DFT results

Crystal, Symmetry, System, Method, Shortest distance between the two Ag atoms [Å]
AgAu₁₁Nb₄, Fmm2, small pair separation, DFT-r2SCAN, 2.872
AgMg₇Si₄, P-1, small pair separation, DFT-r2SCAN, 2.915
BaNb6AgO9, Pmm2, middle pair, DFT-r2SCAN, 4.108
AgFe₅Ge₂, Pn-3m, far configuration, DFT-r2SCAN, 5.134
AgO₂₁Ti₇Zn₆, P1, intermediate pair configuration, DFT-r2SCAN, 4.987